Task: estimate the DFT (PBEsol) result for Ga3Al2P2N3 in R3m.
Answer: bulk modulus 124 GPa

Q: What does DFT-LDA give for SrAl2 in P4/nmm?
A: The calculated band gap is 0.00 eV.

Task: estimate the r2SCAN meta-GGA result for GaAl2Sb3 in Cmc21.
Answer: volume 29.3 Å³/atom

Task: estimate the r2SCAN meta-GGA result for ZnPbF6 in R-3.
Answer: static permittivity 7.3

Q: What does PET-MAD-S 1.6 (machine-learned potential) give for Na3AgAu2F6 in C2/m?
A: The volume is 15.0 Å³/atom.

Task: estimate the DFT (PBEsol) result for SrZrO2Te in P4mm.
Answer: elastic constant C33 95.92 GPa, elastic constant C44 18.00 GPa, Poisson's ratio (Hill average) 0.333, longitudinal speed of sound in a polycrystal 4.973 km/s, transverse speed of sound in a polycrystal 2.488 km/s and elastic Debye temperature 301.1 K

Task: estimate the HSE06+D3(BJ) result for Sb4Se4TeS in P2/m (-1.5% biaxial strain in the (001) plane).
Answer: volume 25.3 Å³/atom

Q: What does GAM give for CdHg3STe3 in Amm2?
A: The lowest optical phonon at the zone centre (negative if imaginary) is 16.13 cm⁻¹.

Task: estimate the DFT-LDA result for 4Hb-TaS2.
Answer: density of states within about 0.4 eV of the Fermi level 0.530 states/eV per atom

Q: What does HSE06 hybrid DFT give for Hf3PdAg2 in P4/mmm?
A: The calculated band gap is 0.00 eV.

Q: What does revTPSS give for Ca2Pd3Al in R-3m (remark: doubtful: it includes the strain energy of another functional's geometry)?
A: The energy of formation is -0.73 eV/atom.

Q: What does r2SCAN meta-GGA give for YCuInAl4 in P4/mmm?
A: The density is 4.725 g/cm³, the mean distance to the nearest neighbour is 2.696 Å, the lattice constant a is 4.365 Å, the lattice constant c is 6.922 Å and the mean distance from the Cu site to its 8 nearest neighbours is 2.554 Å.

Task: estimate the DFT (PBEsol) result for Sc3AlN4 in Amm2.
Answer: highest zone-centre vibration of the computed cell 710.4 cm⁻¹

Task: estimate the MACE-MPA-0 (machine-learned potential) result for TiPdSi in P-62m.
Answer: elastic constant C44 105.3 GPa, Poisson's ratio (Hill average) 0.303, longitudinal speed of sound in a polycrystal 5.976 km/s, transverse speed of sound in a polycrystal 3.176 km/s and elastic Debye temperature 429.9 K

Q: What does DFT (PBEsol) give for Ag2CdSnSTe3 in Cm (-2% uniaxial strain along [010])?
A: The energy relative to the unstrained cell is 1.604 meV/atom and the uniaxial stress, positive in tension is -0.843 GPa.

Task: estimate the DFT-LDA result for Pt3Cd in Pm-3m (-1.6% biaxial strain in the (001) plane).
Answer: calculated band gap 0.00 eV